hybrid DFT (HSE06) run on Ga5AlP3As3 (space group P3m1, #156), Zn dopant on a Ga site (site 1 of 5), 1/15 substitution finished: energy of substitution = 1.01 eV
DFT (r2SCAN) run on HfZrNbN3 (space group P-6m2), W substituting for Hf, 1 in 8 (remark: doubtful) finished: energy of substitution = 3.40 eV
r2SCAN+rVV10 run on CsPO2H2 (space group Pnma, #62), Sb dopant on a P site, 1/8 substitution finished: energy of substitution = 4.24 eV
hybrid DFT (HSE06) run on Ba2CaTaO6 (space group C2/m, #12), Na dopant on a Ca site, 1/4 substitution (remark: doubtful: the cells may differ in a second way, such as a distortion that only some of them made, so their differences needn't come from the stated change) finished: energy of substitution = 5.68 eV
DFT (r2SCAN) run on Li2Nb2Se3S (space group P3m1), Hf substituting for Nb (next to 3 S and 3 Se), 1 in 8 finished: energy of substitution = -0.85 eV
WC run on Zr5SnGe2 (space group Fmmm, #69), Ga dopant on a Sn site, 1/4 substitution (remark: doubtful: it includes the strain energy of another functional's geometry) finished: energy of substitution = 0.43 eV
hybrid DFT (HSE06) run on HfTi3Al2C2 (space group P3m1, #156), Nb dopant on a Ti site (site 3 of 3), 1/12 substitution finished: energy of substitution = 0.18 eV
DFT (PBEsol) run on SrCa2WN4 (space group Pmn21, #31), K dopant on a Sr site, 1/4 substitution finished: energy of substitution = 3.35 eV